Calculated properties

Crystal & Space group & Theory & Result \\
\hline
Co2Mn3Ti(PO4)6 & P1 & r²SCAN+U & nearest neighbours (P–O) 1.49 Å; nearest neighbours (Mn–O) 1.86 Å; nearest neighbours (Ti–O) 1.86 Å; nearest neighbours (Co–O) 2.02 Å \\
trigonal YGdO$_{2}$S & P3m1 & r2SCAN & distance to the next valence band of its spin 0.00 eV \\